DFT results

* CoAg2Al2 (space group Fmmm): r2SCAN magnetic moment per atom 0.38 μB per atom
* RuAg2S2F4 (space group C2/m, No. 12): r2SCAN+rVV10 magnetic moment per atom 0.16 μB per atom